Simulation summary

With optB88-vdW, we obtain for Be2Zn2TeSe3 (Pm) a V/N of 21.7 Å³/atom.